formula & method & remark & result \\
\hline
platinum(001)/beryllium oxide (10−10) & r2SCAN+rVV10 with HSE06 band edges & - & electron Schottky barrier 6.04 eV \\
iridium(111)/N-terminated ditantalum nitride (11−21) & r2SCAN+rVV10 & this method failed its lab check & interface separation energy 3.32 J/m^2; work of adhesion (lesser of the work of separation and twice the metal surface energy) 3.32 J/m^2; Young's contact angle 82 deg \\
Nb$_{0.8}$Hf$_{0.2}$O$_{2.06}$N$_{0.23}$–gallium nitride interface & r2SCAN with hybrid band edges & a learned potential made the glass; this method failed a lab check: barrier for electrons & electron injection barrier 0.46 eV \\
platinum ditelluride/SiGe(001) & r²SCAN & - & interfacial energy per unit area (γ$_{int}$) 0.65 J/m^2 \\